Computed values

compound & method & remark & E$_{seg}$ relative to the most stable bulk W site (negative = bound) [eV] \\
\hline
Si diffusion along the Σ3 (110) twist grain boundary in bcc W & PBEsol & the same calculation in r2SCAN missed its lab check & -0.27 \\